| Compound | Space group | System | Theory | E_vac − EF [eV] | observed |
|---|---|---|---|---|---|
| hcp Hf | P63/mmc | (10-10) surface, 5.5 Å film | r2SCAN meta-GGA | 4.04 | Hf (P63/mmc): work function 3.9 eV (commercially pure, 0.2-3% Zr) |
| (001)-oriented face-centered cubic Pb surface | - | d_slab = 9.8 Å | PW91 | 4.05 | Pb (Fm-3m): work function 4.2 eV |
| (100)-oriented HfCoNiSi2 surface | I-4m2 | d_slab = 5.5 Å | DFT (PBEsol) | 4.65 | - |
| (11-20)-oriented Zr2CS MAX phase surface | - | d_slab = 8.5 Å | r2SCAN meta-GGA | 3.07 | - |